Re on the Ga site (ReGa) in wurtzite GaN (charge +2, 2 unpaired electrons, no free-carrier scattering, 1e20 defects/cm³) was studied in PBEsol (partly with r²SCAN force constants) + T-matrix and Boltzmann transport (remark: the same calculation in r2SCAN missed its lab check on dopants that give free carriers; the defect's scattering is probably a little low; leaves out scattering by the defect's spin or reorientation; from a small supercell, whose images affect the defect strongly), where its average inverse relaxation time for phonon-defect scattering at 1 THz equals 0.23 ns⁻¹, its average inverse relaxation time for phonon-defect scattering at 1.5 THz equals 1.6 ns⁻¹, its average inverse relaxation time for phonon-defect scattering at 2 THz equals 10 ns⁻¹, its average inverse relaxation time for phonon-defect scattering at 3 THz equals 160 ns⁻¹, its average inverse relaxation time for phonon-defect scattering at 4 THz equals 61 ns⁻¹ and its average inverse relaxation time for phonon-defect scattering at 6 THz equals 62 ns⁻¹.